Calculated properties

gaseous Pt(CO)3(PH3), name: tricarbonyl(phosphine)platinum by G0W0@ωB97X-D3(BJ)//ωB97X-D3(BJ) (remark: not checked against measurements) → binding energy of occupied level 7, counted from the highest, with levels of like energy grouped 16.6 eV, binding energy of occupied level 8, counted from the highest, with levels of like energy grouped 18.9 eV, binding energy of occupied level 9, counted from the highest, with levels of like energy grouped 19.1 eV, binding energy of occupied level 10, counted from the highest, with levels of like energy grouped 21.8 eV, binding energy of occupied level 11, counted from the highest, with levels of like energy grouped 34.8 eV
HfZrO4 (space group Pc), N on O's site next to W on Hf's site, an ordered alloy, in its lowest form at each charge by HSE (remark: not checked against measurements) → variation in defect formation energy with Fermi level at the top of the valence band, charge state +1, isotropic volume change of -1.5% -61 meV, variation in defect formation energy with Fermi level at the top of the valence band, charge state +1, isotropic volume change of +1.5% 39 meV, formation enthalpy change of the defect in charge state +1 with -2% equibiaxial strain in the (001) plane, Fermi energy at the valence-band edge -106 meV, change in defect formation energy at -1% strain under uniaxial stress along [100], charge state +1, Fermi level at the VBM 24 meV, change in defect formation energy at +1% strain under uniaxial stress along [100], charge state +1, Fermi level at the VBM -35 meV
Al at the coincidence interface of Rh(111) with two sheets of graphene, one solute atom per 0.81 nm², matched at 13:16 surface cells, rotated by 13.9°, graphene strained by -1.6% and -1.6% by rev-vdW-DF2 (remark: the same calculation in r2SCAN missed its lab check; an idealized interface, with no sites tried inside the graphene) → segregation-induced change in the ideal work of separation per solute atom left on the graphene side (Rice-Wang, negative = embrittling) 4.39 eV
pristine tantalum (110) substrate, surface Ta atom (bonded to H and 10 Ta; level with the adsorbate-free surface's top heavy atom; one of 2 alike) beside the adsorbed product of the step NH2* → NH* + H* (earlier: NH2 is adsorbed alone), coverage 0.81 per nm² by PBEsol ΔSCF on r²SCAN+rVV10 geometries (remark: the product may have lower forms) → Ta 4f7/2 binding energy (referenced to the Fermi level, calibrated to one measured line) 21.91 eV, Ta 4f7/2 relative binding energy (substrate line set to zero) 0.34 eV
amorphous oxide of Ga and Zn in the atomic ratio 1:1, O atom (bonded to 1 Ga and 2 Zn; to 1 Ga and 3 Zn without the defect; 2.85 Å from the defect) at an O vacancy holding one H (charge -1; as H on metal; the missing O was bonded to 1 Ga and 2 Zn; nearest metals Zn at 1.5 Å, Zn at 2.1 Å, Ga at 2.7 Å, Ga at 2.9 Å and Ga at 3.4 Å) by r²SCAN (remark: not checked against measurements; a learned potential made the glass; metals trap two of the electrons; without the cell's charged background, about 0.2 eV higher per unit of positive charge; with the core hole its sign may differ) → O 1s binding energy shift in the initial-state approximation, relative to the O mean in the pristine film -0.31 eV, change in the atom's initial-state O 1s binding energy on introducing the defect -0.40 eV
gaseous Hf(C6H6NO)2(OiPr)2 (C6H6NO has SMILES Cc1cccc([O-])n1), from the crystal with space group P21/c, 8 formula units per primitive cell, hypothetical packing copied from the Ti analogue by rev-vdW-DF2 → dipole moment magnitude 3.14 D, average Hf-O bond distance 2.021 Å, average Hf-N bond distance 2.347 Å
the reactant complex of the gas-phase protolysis W(CH3O)2Cl3 + CH3OH → W(CH3O)3Cl2 + HCl, doublet by ωB97X-D3(BJ) → W-Cl bond length (bond that breaks during the reaction) 2.42 Å, W-Cl Mayer bond order (bond broken by the reaction) 0.81, H-O bond length (bond that breaks during the reaction) 0.97 Å, H-O Mayer bond order (bond broken by the reaction) 0.91, W-O bond distance (bond that forms during the reaction) 2.19 Å, W-O Mayer bond order (bond formed by the reaction) 0.40
O_i point defect near the interface of a-Al2O3 on a-In3GaZn2O8, 1.3 Å into the amorphous Al2O3 from interface 1, bonded to 2 O at charge +2, bonded to 3 Al at charge -2, Fermi level at the VBM of amorphous In3GaZn2O8, against O2 molecules by r²SCAN (remark: one site in one model; the defect moves or rebonds away from this site; its depth differs with its charge; not checked against measurements) → E^f (q = -1) 2.30 eV, E^f (q = -2) 2.88 eV